First-principles data

| crystal | system | method | remark | result |
|---|---|---|---|---|
| clean monoclinic ZrO2(-111) surface | surface Zr atom (bonded to 6 O, and to Cl of the adsorbate; 1.4 Å below the adsorbate-free surface's top heavy atom) beside intact adsorbed Cl2, coverage = 0.75/nm2 | PBEsol ΔSCF on r2SCAN+rVV10 geometries | its lab check passed, but had no case like this; at best metastable, as a reacted form is lower; less sure for a transition metal in a compound | Zr 3d5/2 BE shift from the substrate signal -0.01 eV |
| amorphous Ga-Zn oxide (Ga:Zn = 1:1) | Zn atom (bonded to 3 O; 2.98 Å from the defect) at an O vacancy (charge +2; the missing O was bonded to 2 Ga and 1 Zn; nearest metals Ga at 3.0 Å, Zn at 3.0 Å, Ga at 3.0 Å, Ga at 3.0 Å and Ga at 3.7 Å) | DFT-r2SCAN | not checked against measurements; a learned potential made the glass; includes a lasting rearrangement of the glass; without the cell's charged background, about 0.2 eV higher per unit of positive charge; with the core hole its sign may differ | Zn 1s binding energy shift without final-state effects, relative to the Zn average in the defect-free film 1.03 eV; Zn 1s binding energy shift in the initial-state approximation, relative to the same atom without the defect 0.27 eV |